crystal & case & theory & remark & result \\
\hline
SF4Br → SF3Br + F (gas phase) & - & PBE0-D3(BJ)//ωB97X-D3(BJ) & not checked against measurements; a species has a lower, rearranged form; the neutral has a lower form & energy required to break the bond at T = 0 K 1.58 eV \\
bare GaN(10-10) & reaction NH3(g) → NH2* + H* (dissociative adsorption; NH2 goes to the Al atom and H to the N atom) at two bonded surface atoms (bare Al and bare N), 1.32 nm² supercell & ωB97M-V//r2SCAN+rVV10 & not checked against measurements; a state may be no true minimum & reaction energy with the separated reactants as the zero of energy, to the product -2.34 eV \\
SiBr4 adsorbed on a free monolayer of MoS2 & coverage 0.72 per nm², intact & rev-vdW-DF2//r2SCAN+rVV10 & not checked against measurements & E_slab+ads − E_slab − E_ads,free -0.44 eV \\
reaction Mo(cyclo[CCHCHCHCHCH])(C6H6)* → Mo(C6H6)* + cyclo[CCHCHCHCHCH]* on Si-terminated tetragonal MoSi2(112) & - & harmonic transition-state theory on RPBE//rev-vdW-DF2 & the path may rise further; only an estimate, as no saddle converged & log10(k_f/s⁻¹) at 200 °C 5.9; log10(k_f/s⁻¹) at 300 °C 7.1; log10(k_f/s⁻¹) at 400 °C 7.9; log10(k_rev/s⁻¹) at 300 °C, per site at unit coverages -7.5 \\
gaseous AlH(CH3)2 & p = 10 Pa, p(N2) = 100 Pa & ωB97M(2)//PBE0-D3(BJ) & not checked against measurements & log10 of the equilibrium monomer fraction at 100 °C, per formula unit -3.2; log10 of the equilibrium monomer fraction at 200 °C, per formula unit -1.1; log10 of the equilibrium monomer fraction at 300 °C, per formula unit 0.0; log10 of the equilibrium monomer fraction at 400 °C, per formula unit 0.0 \\
reaction RuF* → Ru* + F* on Ru(0001) precovered with 7.9 SiF per nm² & supercell area of 1.02 nm² & r2SCAN+rVV10//rev-vdW-DF2 & the same calculation in rev-vdW-DF2 missed its lab check on clean surfaces' barriers; the layer rearranges into a lower form than its reference; the layer has a lower arrangement that the search missed; the barrier may be too high, as the path starts above the reactants' lowest state; counts from the reactant's rearranged layer; the top may be too high, as its layer is in a higher form than the reactant's; the search may have missed a lower arrangement of the layer; a lower path, on which other bonds change too, may exist & forward barrier E_a,fwd, referenced to the adsorbed reactant 1.91 eV \\
supported Mo_6 cluster on bare θ-TaN(0001), Ta-terminated & lowest-lying isomer found, unreacted with the support & RPBE & the same calculation in r2SCAN+rVV10 missed its lab check; a larger cell may hold a lower, longer shape & average adatom–adatom binding energy per atom of the cluster, isolated-adatom reference (positive = attractive) 0.37 eV; reaction energy for cluster(N) → cluster(N−1) + isolated adatom, all adsorbed 0.49 eV; per-atom energy with the bulk metal as zero 0.52 eV; E_b/n relative to isolated gas-phase atoms (positive = bound) 5.14 eV; dissociation energy into adsorbed 4-atom and 2-atom clusters -0.08 eV; dissociation energy into adsorbed 3-atom and 3-atom clusters 0.38 eV \\
the gas-phase ion-pair formation e⁻ + MgCl(OH) → MgCl⁺ + OH⁻ + e⁻ & - & ωB97M-V//ωB97X-D3(BJ) & not checked against measurements & thermodynamic energy threshold E_thr at 0 K 10.58 eV \\
peracetic acid-mediated oxidation of the Si–H bond of Si(GeH3)2F-H (a molecular model of SiGe) in water & stepwise oxidation mechanism, 3 additional explicit waters, etchant concentration 1 mol/L & ωB97M-V/SMD//B3LYP-D4 & this method missed its lab check & overall free-energy barrier ΔG‡ (25 °C, largest climb from the reactants or any earlier minimum) 92.2 kJ/mol; log₁₀(k_TST/s⁻¹) per bond (25 °C, [etchant] = 1 M) -3.4; Eyring log(k_2/M⁻¹ s⁻¹) per bond at 25 °C and infinite dilution -3.4 \\
7.6×10²⁰ cm⁻³ N-doped SiC (polytype 3C, F-43m, C-site dopant fraction 1.56%) & periodic neutral impurities, r2SCAN lattice of the undoped host, spin-orbit coupling neglected & TASK on r2SCAN geometries & not checked against measurements & E(lowest split CBM level, doped) − E_CBM(undoped) -0.140 eV; unfolding weight of the lowest-energy CBM sublevel 33 %; conduction band edge shift ΔE_c on doping (second-lowest split level) -0.016 eV; spectral weight (split conduction band edge, 2nd-lowest level) 67 % \\
isolated system of one neutral carbon atom and one neutral zinc atom & most stable electronic state found, E = 0 for the dissociated atoms & scalar-relativistic LDA & not checked against measurements & pair potential V(r) at r = 0.9 Å 41.46 eV; pair potential V(r) at r = 1 Å 25.56 eV; pair potential V(r) at r = 1.1 Å 15.29 eV; pair potential V(r) at r = 1.2 Å 8.580 eV; pair potential V(r) at r = 1.3 Å 4.246 eV; pair potential V(r) at r = 1.4 Å 1.505 eV \\
TiBr4 adsorbed at the fluorinated (0001) face of α-Al2O3, 15.3 bridging F per square nanometre & adsorbed without dissociation, 0.73/nm² & r2SCAN+rVV10 & - & closest nonbonded contact between adsorbate Br and surface F 3.39 Å; maximum adsorption-induced Br–Ti bond length change 0.002 Å \\
chlorine interstitial (Cl_i) in a-In-Ga-Zn-O with In:Ga:Zn = 2:1:1 & where the charge -1 state is a chloride ion with Cl bound to one In at 2.58 Å and another at 2.65 Å, Fermi energy at the conduction band edge, relative to half a Cl2 molecule & HISS & a learned potential made the glass; not checked against measurements; one site in one model & charged-state formation energy (q = -1) -2.03 eV \\
vapor-phase oxidative addition (OA) step RhH(CO)3 + SiH2Cl2 → RhH2(SiHCl2)(CO)3 & - & ωB97X-D3(BJ) & - & Rh Hirshfeld charge (product) 0.17 e \\
glassy Ta2O5 & reaction Ta-O + H2O → Ta-OH + H-O of one molecule with one Ta-O bond, single 2.06 Å bond picked for low TS energy, attacked Ta 5-fold coordinated by O, leaving O 2-fold coordinated by Ta, bond angle at that O 139° & rev-vdW-DF2 on r2SCAN+rVV10 geometries & the same calculation in r2SCAN+rVV10 missed its lab check on reaction energies; a learned potential made the glass; other bonds change too; the search is unsure in glasses with a metal; the attacked bond doesn't fully break & ΔE_r with respect to the isolated gas molecule and the empty glass host (exothermic if < 0) -0.48 eV \\
the gas-phase dissociative electron attachment e⁻ + Hf(tBu)(OMe)3 → Hf(OMe)3 + tBu⁻ & - & B2GP-PLYP-D3(BJ)//ωB97X-D3(BJ) & not checked against measurements & thermodynamic energy threshold E_thr at 0 K 3.10 eV \\